Simulation summary

crystal	symmetry	system	theory	remark	result	experiment
monoclinic YInCu2Te4	P2/m	-	GGA-PBEsol	-	reflectance at 589 nm 42.95 %; 589 nm refractive index 4.108; extinction coefficient κ (λ = 589 nm) 1.646; 193 nm refractive index 1.324; extinction coefficient κ (λ = 193 nm) 2.082	-
orthorhombic Pd3Au3In2	Pmmm	under uniaxial strain of -1% in the [001] direction	r²SCAN	-	reflectance at 589 nm 60.41 %; 589 nm refractive index 2.367; extinction coefficient κ (λ = 589 nm) 3.546; 193 nm refractive index 1.454; extinction coefficient κ (λ = 193 nm) 1.757	-
orthorhombic NbW2Al6	C222	-	OFR2	-	reflectance at 589 nm 49.37 %; 589 nm refractive index 2.319; extinction coefficient κ (λ = 589 nm) 2.703; 193 nm refractive index 1.871; extinction coefficient κ (λ = 193 nm) 3.219	-
monoclinic V3SnO8	P2	-	GGA-PBEsol	-	reflectance at 589 nm 19.62 %; 589 nm refractive index 2.580; extinction coefficient κ (λ = 589 nm) 0.153; 193 nm refractive index 2.142	-
orthorhombic Mn5V3	Cmmm	-	GGA-PBEsol	doubtful	reflectance at 589 nm 59.41 %; 589 nm refractive index 4.300; extinction coefficient κ (λ = 589 nm) 3.779; 193 nm refractive index 0.843; extinction coefficient κ (λ = 193 nm) 2.195	-
Mn4NiGa5	P4/mmm	-	GGA-PBEsol	-	reflectance at 589 nm 50.75 %; 589 nm refractive index 2.935; extinction coefficient κ (λ = 589 nm) 2.890; 193 nm refractive index 1.701; extinction coefficient κ (λ = 193 nm) 2.978	-
TaNi3AlGa	P4mm	-	r²SCAN	-	reflectance at 589 nm 39.30 %; 589 nm refractive index 2.318; extinction coefficient κ (λ = 589 nm) 2.065; 193 nm refractive index 1.872; extinction coefficient κ (λ = 193 nm) 2.640	-
tetragonal Cu3AsS4	-	-	GGA-PBEsol	-	reflectance at 589 nm 32.19 %; 589 nm refractive index 3.249; extinction coefficient κ (λ = 589 nm) 1.053; 193 nm refractive index 2.587; extinction coefficient κ (λ = 193 nm) 1.693	Cu3AsS4 (enargite, Pmn21): refractive index = 3.081 (least principal value)
monoclinic PdPtCu2O4	P2/m	under uniaxial strain of -1% in the [001] direction	r²SCAN	-	reflectance at 589 nm 67.04 %; 589 nm refractive index 1.173; extinction coefficient κ (λ = 589 nm) 3.085; 193 nm refractive index 1.052; extinction coefficient κ (λ = 193 nm) 1.184	-
orthorhombic PtCu3	Pmm2	-	r²SCAN	-	reflectance at 589 nm 61.79 %; 589 nm refractive index 2.489; extinction coefficient κ (λ = 589 nm) 3.726; 193 nm refractive index 1.305; extinction coefficient κ (λ = 193 nm) 1.679	-
Cr3CoAl4	P4/mmm	-	GGA-PBEsol	-	reflectance at 589 nm 53.77 %; 589 nm refractive index 3.142; extinction coefficient κ (λ = 589 nm) 3.167; 193 nm refractive index 2.605; extinction coefficient κ (λ = 193 nm) 2.289	-
TaRu2Ni3Al4	P4mm	-	r²SCAN	-	reflectance at 589 nm 45.64 %; 589 nm refractive index 2.926; extinction coefficient κ (λ = 589 nm) 2.473; 193 nm refractive index 1.952; extinction coefficient κ (λ = 193 nm) 2.231	-
MgPtGa	P-6m2	-	revTPSS	doubtful: the cell isn't fully relaxed	reflectance at 589 nm 55.87 %; 589 nm refractive index 3.535; extinction coefficient κ (λ = 589 nm) 3.388; 193 nm refractive index 1.369; extinction coefficient κ (λ = 193 nm) 1.976	-
hexagonal VNiGe	P-6m2	[0001], [1-100] shear strain component = +4.5%	r²SCAN	-	reflectance at 589 nm 47.50 %; 589 nm refractive index 3.567; 193 nm refractive index 1.889; extinction coefficient κ (λ = 193 nm) 2.163	-
tetragonal PbSnSTe	I-4m2	-	SG4	-	reflectance at 589 nm 63.87 %; 589 nm refractive index 4.766; extinction coefficient κ (λ = 589 nm) 4.418; 193 nm refractive index 1.224; extinction coefficient κ (λ = 193 nm) 1.990	-
D022 VAl3	-	[100], [001] shear strain component = +3.6%	r2SCAN-L	-	reflectance at 589 nm 55.79 %; 589 nm refractive index 5.292; extinction coefficient κ (λ = 589 nm) 2.879; 193 nm refractive index 0.945; extinction coefficient κ (λ = 193 nm) 3.131	-